Computed values

* weberite-type La3TaO7 [Cmcm], -1% uniaxial strain along [010]: r2SCAN total energy per atom referenced to zero strain 0.675 meV atom⁻¹, longitudinal stress in uniaxial tension (+) or compression (−) -1.448 GPa
* orthorhombic RuPtCuAl3 intermetallic [Amm2]: HSE06 density of states within about 0.2 eV of the Fermi energy 0.390 states/eV per atom
* orthorhombic Ga3AlAs2Bi2 [Pmm2]: PET-OMat-S (machine-learned potential) (remark: metallic, and in good metals electrons carry most of the heat; the lattice part leaves out scattering by electrons, so may be too high) wavenumber of the lowest-lying optical phonon at the Brillouin zone centre (negative if imaginary) 35.71 cm⁻¹, mean κ_lat (T = 300 K) 8.175 W/m·K, average lattice thermal conductivity of the isotopically pure crystal at room temperature 8.220 W/m·K
* AgGeBi [P3m1]: HSE03+SOC average volume per atom 24.3 Å3/atom
* HfZrN2O [I4mm]: PBEsol+U (remark: doubtful) electron effective mass m* 0.32 m_e
* KBiSe2 [R3m]: LDA electron effective mass m* 0.16 m_e
* tetragonal Cd2GeSiSb4 [I-4]: PBEsol G_Hill 22.78 GPa, modulus of elasticity (Hill average) 59.17 GPa, elastic tensor component C11 70.86 GPa, elastic tensor component C12 38.36 GPa, elastic tensor component C13 39.26 GPa, elastic tensor component C33 65.51 GPa
* trigonal Al3GaB2Sb6 [P3m1]: PET-OMAD-S (machine-learned potential) average volume per atom 25.0 Å3/atom
* orthorhombic ZrTiNi6 intermetallic [Cmmm]: vdW-DF3-opt2 average volume per atom 12.2 Å3/atom
* hexagonal potassium phosphide (K3P) [P63/mmc], under biaxial strain of +1.2% in the (0001) plane: PBEsol average volume per atom 35.0 Å3/atom
* tetragonal sodium silver gallium sulfide (NaAgGa2S4) [I-4]: MACE-MPA-0+D3(BJ) (machine-learned potential) average volume per atom 21.9 Å3/atom
* cubic cesium palladium hydride (Cs2PdH6) [Fm-3m], under 3 GPa: PBEsol wavenumber of the lowest-lying optical phonon at the Brillouin zone centre (negative if imaginary) 71.63 cm⁻¹, average high-frequency dielectric constant 3.217, directionally averaged long-wavelength refractive index 1.794, birefringence Δn (ne − no) 0.000
* Al6GaP3As4 [R3m]: r2SCAN density 3.392 g/cc, mean nearest-neighbour (NN) spacing 2.403 Å, lattice constant a 3.952 Å, unit-cell edge length c 67.78 Å, Al-site bond length averaged over the 4 nearest neighbours 2.421 Å
* LaAu4Zn [F-43m]: BLYP (remark: doubtful: it includes the strain energy of another functional's geometry) E_f -0.42 eV atom⁻¹
* WGe2 [I4/mmm], -0.5% uniaxial strain along [110]: r2SCAN density of states within about 0.2 eV of the Fermi energy 0.213 states/eV per atom, avg. Fermi velocity vF 4.663 10⁵ m/s, total energy per atom referenced to zero strain 0.493 meV atom⁻¹, longitudinal stress in uniaxial tension (+) or compression (−) -2.019 GPa
* orthorhombic V5FeRu2 intermetallic [Cmmm]: AM05 density of states within about 0.4 eV of the Fermi energy 1.116 states/eV per atom